Simulation summary

1. W(110) (clean surface), surface W atom (bonded to 10 W, and to 2 Si of the adsorbate; 0.1 Å above the adsorbate-free surface's top heavy atom) beside reacted Si2H6 (split into 2 × SiH3 (on W)), 0.88 nm⁻² coverage: r2SCAN+rVV10 (remark: other products may be lower) lower end of the W–W bond-length range 2.76 Å, length of the longest tungsten–tungsten bond 3.19 Å, substrate–adsorbate bond distance d(W–Si) 2.54 Å